Calculated properties

r2SCAN predicts that an O atom (neighbours Ga at 1.87 Å (which has 4 O), Ga at 1.96 Å (3 O), Zn at 2.05 Å (4 O), Zn at 2.08 Å (4 O); 2.88 Å from the defect) at an O vacancy (charge +1; the missing O was bonded to 1 Ga and 2 Zn; nearest metals Ga at 1.7 Å, Zn at 2.0 Å, Zn at 2.1 Å, Zn at 2.9 Å and Zn at 3.8 Å) in amorphous Ga-Zn oxide (Ga:Zn = 1:1) (remark: not checked against measurements; a learned potential made the glass; this form is never the stable one in HSE06) has an isotropic ¹⁷O hyperfine coupling of -35.6 MHz, a principal ¹⁷O hyperfine value (smallest in size) of -27.5 MHz, a principal ¹⁷O hyperfine value (middle in size) of -27.6 MHz and a principal ¹⁷O hyperfine value (largest in size) of -51.8 MHz.
r2SCAN gives an O atom (neighbours Zn at 2.08 Å (which has 4 O), In at 2.12 Å (5 O), In at 2.16 Å (4 O), In at 2.19 Å (6 O); 2.91 Å from the defect) at an O vacancy (charge +1; the missing O was bonded to 3 In and 1 Ga; nearest metals Ga at 1.7 Å, In at 2.2 Å, In at 2.5 Å, In at 2.9 Å and In at 3.4 Å) in In-Ga-Zn oxide (amorphous, 3:1:1 metal atomic ratio) (remark: not checked against measurements; a learned potential made the glass; this form is never the stable one in HSE06) an isotropic ¹⁷O hyperfine coupling of -41.0 MHz, a principal ¹⁷O hyperfine value (smallest in size) of -30.3 MHz, a principal ¹⁷O hyperfine value (middle in size) of -30.5 MHz and a principal ¹⁷O hyperfine value (largest in size) of -62.2 MHz.
HSE06 on r2SCAN geometries predicts that an O atom (neighbours Ga at 1.85 Å (which has 3 O), Zn at 2.01 Å (4 O), In at 2.05 Å (4 O); 2.82 Å from the defect) at an O vacancy holding one H (charge 0; as H on metal; the missing O was bonded to 2 Ga and 1 Zn; nearest metals Ga at 1.7 Å, Zn at 2.0 Å, Ga at 2.8 Å, Ga at 3.3 Å and Ga at 3.3 Å) in amorphous In-Ga-Zn oxide (In:Ga:Zn = 1:3:2) (remark: not checked against measurements; a learned potential made the glass; it may ionize in a larger cell; this form is never the stable one in HSE06) has an isotropic ¹⁷O hyperfine coupling of -69.0 MHz, a principal ¹⁷O hyperfine value (smallest in size) of -47.0 MHz, a principal ¹⁷O hyperfine value (middle in size) of -48.0 MHz and a principal ¹⁷O hyperfine value (largest in size) of -114 MHz.
LAK on r2SCAN geometries predicts that an O atom (neighbours Ga at 1.90 Å (which has 4 O), Ga at 1.91 Å (4 O), Ga at 2.00 Å (5 O); 2.62 Å from the defect) at an O vacancy (charge +1; the missing O was bonded to 3 Ga; nearest metals Ga at 1.8 Å, Ga at 1.8 Å, Ga at 1.9 Å, Ga at 3.4 Å and Ga at 3.5 Å) in Ga2O3 in the amorphous phase (remark: not checked against measurements; a learned potential made the glass; this form is never the stable one in HSE06) has an isotropic ¹⁷O hyperfine coupling of -75.0 MHz, a principal ¹⁷O hyperfine value (smallest in size) of -62.0 MHz, a principal ¹⁷O hyperfine value (middle in size) of -63.0 MHz and a principal ¹⁷O hyperfine value (largest in size) of -101 MHz.